## Ag1 Pd1 Zr1 (P4/nmm)
DFT (PBEsol) results
resistivity ρ at 300 K: 23 uOhm cm

## Ga1 Si1 Zr6 (Pm-3)
r2SCAN meta-GGA results
remark: doubtful
resistivity ρ at 300 K: 97 uOhm cm

## Ge1 Si3 V2 (Amm2), constrained to the W2GeSi3 lattice
r2SCAN meta-GGA results
resistivity ρ at 300 K: 15 uOhm cm

## HfVB4 (Pmma), 2 + 2 superlattice
DFT (PBEsol) results
resistivity ρ at 300 K: 25 uOhm cm

## Ba1 La1 P2 Pd2 (P-3m1)
DFT (PBEsol) results
resistivity ρ at 300 K: 24 uOhm cm

## C1 Nb1 Sn1 Ti1 (P63mc)
DFT (PBEsol) results
resistivity ρ at 300 K: 23 uOhm cm

## Au1 Ge3 Sr1 (I4mm)
DFT (PBEsol) results
resistivity ρ at 300 K: 23 uOhm cm

## Be5 Hf1 (P6/mmm)
DFT (PBEsol) results
resistivity ρ at 300 K: 28 uOhm cm